{"compound": "clean Cu(111)", "system": "Si atom (bonded to 3 C and Cl) of intact adsorbed SiMe3Cl, adsorbed at an areal density of 1.14/nm²", "method": "PBEsol ΔSCF on r2SCAN+rVV10 geometries", "remark": "its lab check passed, but had no case like this; the hole is probably overscreened in this small cell", "core-level Si 2p3/2 binding energy (from the Fermi level, calibrated to one measured line) [eV]": 101.31}
{"compound": "reaction AlCl2(PH3)(g) + e⁻ → AlCl(PH3)⁻(g) + Cl(g)", "method": "B2GP-PLYP-D3(BJ)//ωB97X-D3(BJ)", "remark": "not checked against measurements", "thermochemical threshold energy at 0 K [eV]": 3.28}
{"compound": "Ge–H cleavage of Ge(GeH3)2(OH)-H by OH⁻ (germanium cluster model, aqueous)", "system": "3 extra explicit H2O, [etchant] = 1 M, associative pathway", "method": "LC-ωPBE-D3(BJ)/SMD//B3LYP-D4", "remark": "this method missed its lab check; the change with temperature is unreliable; rough, as its top isn't a saddle; ωB97M-V's barriers for Ge and SiGe are far above those from measured etch rates", "log10 of the Eyring rate per bond in s⁻¹ (80 °C, 1 mol/L of etchant)": -4.7}
{"compound": "amorphous InZnO_x (In/Zn = 5/1)", "system": "O atom (bonded to 3 In and 1 Zn at 2.07 to 2.28 Å), quenched sample no. 2, free of defects", "method": "HSE06 on r2SCAN geometries", "remark": "such values missed their lab check; a learned potential made the glass", "quadrupole coupling C_Q of ¹⁷O [MHz]": 3.59}
{"compound": "NaBi", "space_group": "P4/mmm", "system": "r2SCAN structure", "method": "LAK + Boltzmann transport with a constant mean free path", "remark": "the same calculation in r2SCAN missed its lab check; without dispersion, so weakly bound layers or chains may lie too far apart; the lattice has imaginary phonons at 295 K in one or more functionals; a component's sign depends on the scattering that is assumed; so anisotropic that a polycrystal's value can lie far from the mean", "ordinary weak-field Hall coefficient at 295 K (negative if electron-like) (field along a) [×10⁻¹⁰ m³/C]": 2.45, "ordinary weak-field Hall coefficient at 295 K (negative if electron-like) (field along c) [×10⁻¹⁰ m³/C]": 0.098, "ordinary weak-field Hall coefficient at 295 K (negative if electron-like) (averaged over directions) [×10⁻¹⁰ m³/C]": 1.66}
{"compound": "H-terminated Si0.5Ge0.5(100)-(2×1) (one H per dimer atom)", "system": "O atom (bonded to 2 Si of the surface) of reacted O3 (split into O (on Si) and O2 (on Ge and Si)), adsorbed at an areal density of 0.82/nm²", "method": "HSE06 ΔSCF on r2SCAN+rVV10 geometries", "remark": "not checked against measurements; one random arrangement of the alloy; other products may be lower", "core-level O 1s binding-energy shift (relative to O bonded to O in gaseous O3) [eV]": -5.88}
{"compound": "reaction Ni(Me-amd)2* → Ni(Me-amd)* + Me-amd* on Al/Ni-terminated NiAl(110)", "system": "Me-amd: N,N'-dimethylacetamidinate", "method": "harmonic transition-state theory on r2SCAN+rVV10//rev-vdW-DF2", "remark": "the same calculation in rev-vdW-DF2 missed its lab check on barriers; the saddle has no imaginary mode on a rigid slab", "log10 of the forward rate constant in s⁻¹ (200 °C)": 7.5, "log10 of the forward rate constant in s⁻¹ (300 °C)": 8.4, "log10 of the forward rate constant in s⁻¹ (400 °C)": 9.0, "log10 of the backward rate constant in s⁻¹ (300 °C, per site at unit coverages)": 8.0, "log10 of the reaction probability per collision from the gas (300 °C)": 0.0}
{"compound": "tetragonal (P42/nmc) HfO2 with Al on 12.5% of the cation sites and compensating vacancies on 3.12% of the O sites, with the dopants filling adjacent cation planes in turn, normal to the polar phase's a axis", "system": "Hf28Al4O62 cell at its equilibrium lattice parameters", "method": "GGA-PBEsol", "remark": "not checked against measurements; the tetragonal cell is distorted, and is tetragonal only on average", "shortest edge of the pseudocubic cell [Å]": 5.009, "middle edge of the pseudocubic cell [Å]": 5.057, "longest edge of the pseudocubic cell [Å]": 5.127}
{"compound": "SiH3SiHSiH3_ad → SiH3SiH_ad + SiH3_ad on ZrSi2(021) (Si-term., c < a < b)", "method": "harmonic transition-state theory on RPBE//rev-vdW-DF2", "remark": "an earlier saddle may be higher", "log10 of the forward rate constant in s⁻¹ (200 °C)": 7.7, "log10 of the forward rate constant in s⁻¹ (300 °C)": 8.6, "log10 of the forward rate constant in s⁻¹ (400 °C)": 9.2}
{"compound": "hydrogenated a-SiCN containing 39 atom % H (Si36N22C28H54 supercell)", "system": "reaction Si-N + H2O → Si-OH + H-N of one molecule with one Si-N bond, one scissile bond of 1.77 Å, selected for a low-energy TS, Si under attack linked to 2 N and 2 C, leaving-group N linked to 1 H and 2 Si at 116° and 118° to the scissile bond", "method": "r2SCAN+rVV10", "remark": "this method missed its lab check on reaction energies; the glass is a bond-switching model", "reaction energy (from the free gas and the empty glass, negative if favourable) [eV]": -1.05}
{"compound": "gaseous SiF3O", "system": "name: trifluorosiloxy radical", "method": "binary-encounter-Bethe (BEB) theory on Hartree-Fock orbitals with an ωB97M-V threshold", "remark": "not checked against measurements", "electron energy at the peak of the ionization cross section [eV]": 120}
{"compound": "bare monoclinic HfO2(-111)", "system": "ordered monolayer of the thiol C6HF5S (R-SH → RS* + H*, R = pentafluorophenyl, H* on a surface anion), 2.29 molecules per nm², 1 per cell", "method": "r2SCAN+rVV10 on rev-vdW-DF2 geometries", "remark": "not checked against measurements", "reaction energy per molecule (from the uncoated surface and the gas, negative if favourable) [eV]": -2.43}
{"compound": "amorphous SiO2 with 4.1 OH/nm²", "system": "band of the Si-O stretch of OH bonded to Si (mixed with the antisymmetric Mo-O stretch of O bonded to Mo and Si; Si-O stretch of O bonded to Mo and Si; the lower in wavenumber of 2 such; one mode per cell) at the reacting site after the step O-H* + O-MoCl4* → (O)2MoCl3* + HCl (earlier: MoCl5 binds at O-H and loses Cl as HCl), 1.5 nm² supercell", "method": "GGA-PBEsol", "remark": "one small patch, and a learned potential made the glass; the product may have lower forms", "mean length of the stretching bonds [Å]": 1.628}
{"compound": "Ru(0001) surface with a full monolayer of hydrogen adsorbed at fcc sites", "system": "reaction aniline → C6H6N* + H* (by C-H scission), A = 1.01 nm², P = 10 Pa", "method": "transition-state theory on r2SCAN+rVV10", "remark": "this method missed its lab check on sticking probabilities; assumes that the H is carried off; with estimated vibrations", "log10 of the net rate per site in s⁻¹, ignoring competing reactions (150 °C)": -15.9, "log10 of the net rate per site in s⁻¹, ignoring competing reactions (250 °C)": -12.9, "log10 of the net rate per site in s⁻¹, ignoring competing reactions (350 °C)": -10.8, "log10 of the net rate per site in s⁻¹, ignoring competing reactions (450 °C)": -9.3}
{"compound": "amorphous Al2O3 with 7.2 OH/nm²", "system": "H2 adsorbed on a full inhibitor layer of benzotriazole (bound by benzotriazole + OH* → C6H4N3* + H2O; 3.6 per nm²), 1.11 nm² surface unit cell", "method": "HSE06-D3(BJ)//r2SCAN+rVV10", "remark": "r2SCAN+rVV10 missed its lab check on layers' densities and losses; includes a surface proton's move; one patch of a glass that a learned potential made; the slab has a lower form", "molecular adsorption energy (negative if bound) [eV]": -0.18}
{"compound": "an O vacancy near the interface of Al2O3 on Al0.25Ga0.75N(0001)", "system": "1.7 Å into the amorphous Al2O3 from interface 2, the N face, (000-1), of Al0.25Ga0.75N against Al2O3, at a site bonded to 3 Al", "method": "r2SCAN meta-GGA", "remark": "one site in one model; the defect moves or rebonds away from this site; a lower structure may be missing; the same calculation in HSE06 missed its lab check", "effective correlation energy U (charge +1) [eV]": -0.83}